Computed values

With DFT (r2SCAN), we obtain for the V-Ni-Ir compound V3NiIr2 (Cmmm) a reflectance (450 nm) of 64 %, a reflectance (550 nm) of 64 %, a reflectance (633 nm) of 63 % and a reflectance (650 nm) of 62 %.

With r2SCAN+SOC, we obtain for nickel manganese selenide (NiMn2Se4) (Fd-3m) an orbital moments (spins along a, Ni) of 0.088 μB, an orbital moments (spins along a, Mn) of 0.017 μB and an orbital moments (spins along a, Se) of 0.007 μB.

With DFT (r2SCAN), we obtain for the Sr-La-Sn compound Sr2La3Sn4 (P2_1/c) a field gradient Vzz (Sr) of 3.42 ×10²¹ V/m², a field gradient's asymmetry (Sr) of 0.14, a quadrupole coupling size (Sr) of 25.2 MHz and a highest NQR line (Sr) of 4.20 MHz.

With r2SCAN+SOC, we obtain for lanthanum manganese antimonide (La2MnSb4) (P-4m2) a magnetic anisotropy constant of -0.56 MJ/m³, a magnetic anisotropy energy of -0.71 meV per magnetic atom and a spin magnetisation of 0.27 T.